Cu2InGaO4 in Pnnm, +2% biaxial strain parallel to (100) by PBE0 → calculated Eg^dir 2.386 eV